* BaSrCa2Sb2O (Imm2): DFT-HSE06 volume 29.9 Å³ per atom
* ordered Hf0.75Zr0.25SSe (P2/m, #10): TM calculated largest energy gap near the Fermi level 0.570 eV, calculated E_gap (HOMO-LUMO) 0.570 eV